First-principles data

Crystal	Theory	Remark	Result
Fm-3m Ir(110) on Pm-3n V3Ge(110)	r²SCAN+rVV10	-	ideal work of separation (W_sep) 7.67 J m⁻²; minimum interfacial distance 2.36 Å; contact potential difference Φ(Ir) − Φ(V3Ge) 1.16 eV
Cmcm TiSi2(010)/P4_2/nmc HfO2(001) interface	r²SCAN+rVV10	-	minimum interfacial distance 1.96 Å; interface dipole -0.178 eV
Fm-3m Rb2Te(110) contacted by I4/mmm La2BiO2(103)	r²SCAN+rVV10 with HSE06 band edges	this method failed a lab check: a barrier's change between two metals on one substrate	ΦBn 0.704 eV; ΦBp 1.82 eV
P-3m1 MgCl2(0001)/P6_3/mmc WS2(0001) interface	r²SCAN+rVV10	-	ideal work of separation (W_sep) 0.220 J m⁻²; minimum interfacial distance 3.50 Å; interface dipole -0.0329 eV
P6_3/mmc BaAgP(10-10)/P4mm PbTiO3(100) interface	r²SCAN+rVV10	-	ideal work of separation (W_sep) 0.604 J m⁻²; minimum interfacial distance 2.20 Å; interface dipole -0.0945 eV
Hf(0001) coating on La2O3(0001)	r²SCAN+rVV10	this method failed a lab check: a work of adhesion's change between two substrates	separation work 1.74 J m⁻²; adhesion work (no more than twice the surface energy of the metal) 1.74 J m⁻²; contact angle 101 degrees
Pm-3m TaIr3(100)/Pnma CaZrO3(010) interface	r²SCAN+rVV10	this method failed a lab check: work of separation	ideal work of separation (W_sep) 2.97 J m⁻²
P21/c La2SiO5(010) on F-43m ZnTe(110)	r²SCAN+rVV10	-	ideal work of separation (W_sep) 0.637 J m⁻²; minimum interfacial distance 1.89 Å; interface dipole -0.314 eV
Tl–SiGe(110) interface	r²SCAN with HSE06 band edges	-	ΦBn 0.797 eV; ΦBp 0.237 eV
P4_2/mnm MgF2(110)/Fd-3m Si(111) interface, fit 3	r²SCAN+rVV10	-	minimum interfacial distance 1.87 Å
R-3m RbNdS2(0001) on a R-3m RbHoSe2(0001) substrate, fit 2	r²SCAN+rVV10 with HSE06 band edges	4f levels left out	valence band offset of RbNdS2 with respect to RbHoSe2 -0.740 eV; conduction band offset of RbNdS2 with respect to RbHoSe2 -0.229 eV
junction between β-Al0.5In0.25Ga1.25O3 and β-Al1.5Ga0.5O3 grown on β-Al0.75Ga1.25O3(001)	a dielectric-dependent hybrid with spin–orbit coupling	this method failed a lab check: barrier for holes	valence band offset of β-Al0.5In0.25Ga1.25O3 with respect to β-Al1.5Ga0.5O3 0.416 eV
P-3m1 Ta2C(01-11)/F-43m AlSb(110) interface	r²SCAN+rVV10	-	minimum interfacial distance 2.02 Å; interface dipole 0.163 eV
P6_3/mmc Hf(0001)/P-6m2 MoP(0001) interface, fit 4	r²SCAN+rVV10	-	ideal work of separation (W_sep) 5.36 J m⁻²; minimum interfacial distance 2.57 Å; contact potential difference Φ(Hf) − Φ(MoP) -1.20 eV
Fm-3m ScS(100)/Fm-3m Ac(100) interface	r²SCAN+rVV10	-	ideal work of separation (W_sep) 1.14 J m⁻²; minimum interfacial distance 3.02 Å; contact potential difference Φ(ScS) − Φ(Ac) 0.114 eV
Fm-3m Ir(111)/P-3m1 SrMg2N2(0001) interface	r²SCAN+rVV10	this method failed a lab check: work of separation	ideal work of separation (W_sep) 1.81 J m⁻²